| compound | symmetry | method | average distance from Sr to its 18 nearest neighbors [angstrom] |
|---|---|---|---|
| ordered Ba0.5Sr0.5RhCoSn2 | Imma, #74 | r2SCAN meta-GGA | 3.519 |